DFT results

When the activated complex through which MoO2Cl2 and In(CH3)3 exchange ligands in the gas phase to form MoO2(CH3)Cl and In(CH3)2Cl (singlet path) is calculated with ωB97X-D3(BJ), the bond-forming In···Cl distance is 4.49 Å and the Mayer bond order of the developing indium–chlorine bond is 0.00.